Calculated properties

compound, symmetry, system, method, remark, result
Al₃P₅N₈, "Pmm2, orthorhombic", -, rev-vdW-DF2, -, DOS near EF (about ±0.4 eV) 0.262 states/eV per atom
SnHf₅N₆, "C2/m, monoclinic", "(010) biaxial strain, ε∥ = +2.4%, ε⊥ = 0", GGA-PBEsol, -, "DOS near EF (about ±0.4 eV) 0.289 states/eV per atom; E_strain 21.80 meV atom⁻¹; average in-plane normal stress (+ tensile, − compressive) 11.53 GPa"
delta-Ni₂Si, -, -, GGA-PBE, -, DOS near EF (about ±0.4 eV) 0.419 states/eV per atom
HfZr2Ti3N6, Cm, -3% biaxial strain in the (001) plane, SCAN, -, DOS near EF (about ±0.4 eV) 0.335 states/eV per atom
AuLaCaSi₃, "Amm2, orthorhombic", "(001) biaxial strain, ε∥ = -2.25%, ε⊥ = 0", DFT-LDA, doubtful, DOS near EF (about ±0.4 eV) 0.440 states/eV per atom; E_strain 13.25 meV atom⁻¹
MoW₂TaS₈, "Pmm2, orthorhombic", uniaxial strain ε = -3% along [100], r²SCAN+rVV10, -, DOS near EF (about ±0.4 eV) 0.253 states/eV per atom; E_strain 12.60 meV atom⁻¹; uniaxial stress σ (positive in tension) -7.424 GPa
InAg, "Imma, orthorhombic", -, r2SCAN meta-GGA, -, DOS near EF (about ±0.4 eV) 0.303 states/eV per atom
VReS4, P-3m1, +1.5% biaxial strain in the (0001) plane, GGA-PBE, -, DOS near EF (about ±0.4 eV) 0.690 states/eV per atom; spin polarization near EF -7.55 %; highest spin magnetic moment among all atomic sites 0.527 Bohr magnetons
ordered MoSe₀.₇₅Te₁.₂₅, "Pm, monoclinic", -, DFT-LDA, "doubtful: the average over energy may be far from the value at the Fermi level itself, and can even change the other way", DOS near EF (about ±0.4 eV) 0.344 states/eV per atom
MoWV₂S₈, "P-6m2, hexagonal", -, PBE+D3(BJ), -, DOS near EF (about ±0.4 eV) 0.294 states/eV per atom; spin polarization near EF -19.49 %; highest spin magnetic moment among all atomic sites 0.699 Bohr magnetons
NbTiHf₂N₄, "Pmn2₁, orthorhombic", (001) in-plane biaxial strain of -2%, rSCAN, -, "DOS near EF (about ±0.4 eV) 0.325 states/eV per atom; E_strain 18.70 meV atom⁻¹; average in-plane normal stress (+ tensile, − compressive) -13.97 GPa"
Be12V, I4/mmm, -, DFT-LDA, -, DOS near EF (about ±0.4 eV) 0.240 states/eV per atom; highest spin magnetic moment among all atomic sites 0.000 Bohr magnetons
Nb₃HfSe₈, "P-4m2, tetragonal", pressure: 1 GPa, GGA-PBE, doubtful, DOS near EF (about ±0.4 eV) 0.832 states/eV per atom
V₂Ta₅C₆Si, "R3m, rhombohedral", (0001) in-plane biaxial strain of +3%, r2SCAN meta-GGA, -, "DOS near EF (about ±0.4 eV) 0.469 states/eV per atom; average in-plane normal stress (+ tensile, − compressive) 14.24 GPa"
Ru₂Cu₃NaS₆, "C2/m, monoclinic", under +1.12% shear between [100] and [010], GGA-PBEsol, -, DOS near EF (about ±0.4 eV) 0.520 states/eV per atom
TaNb5C5, Cm, -, SCAN, -, DOS near EF (about ±0.4 eV) 0.333 states/eV per atom
Ni₃IrSi₄, "Cc, monoclinic", uniaxial strain ε = -0.8% along [001], GGA-PBEsol, -, DOS near EF (about ±0.4 eV) 0.264 states/eV per atom; E_strain 0.625 meV atom⁻¹; uniaxial stress σ (positive in tension) -2.059 GPa
VTi₂WS₈, "Cmm2, orthorhombic", "(001) biaxial strain, ε∥ = +3.6%, ε⊥ = 0", TPSS, -, DOS near EF (about ±0.4 eV) 0.637 states/eV per atom
Ta3NbS7Se, P3m1, -, r²SCAN+SOC, doubtful, DOS near EF (about ±0.4 eV) 0.613 states/eV per atom
Nb₅TiN₆, "Cmmm, orthorhombic", -, GGA-PBE, -, DOS near EF (about ±0.4 eV) 0.480 states/eV per atom
AgCu3O8, Amm2, -, PBE+D3, -, DOS near EF (about ±0.4 eV) 0.493 states/eV per atom
VTiO₄, "Pnc2, orthorhombic", uniaxial strain ε = -3% along [001], DFT-LDA, -, DOS near EF (about ±0.4 eV) 0.427 states/eV per atom; spin polarization near EF 87.61 %; highest spin magnetic moment among all atomic sites 0.910 Bohr magnetons
AlTa₄Te₄Se₄, "F-43m, cubic", -, GGA-PBEsol, doubtful, DOS near EF (about ±0.4 eV) 0.410 states/eV per atom
Cu₃Hf, "P6₃/mmc, hexagonal", -, vdW-DF-cx, -, DOS near EF (about ±0.4 eV) 0.800 states/eV per atom